Calculated properties

Crystal; Space group; Case; Theory; Result
NbW2S4Te2; Cm; sheet, 2 layers; r²SCAN+rVV10; cleaving energy 0.42 J/m²
PtS2; Fd-3m; (001) surface, 7.5 Å film; DFT-HSE06; E_vac − E_CBM 5.38 eV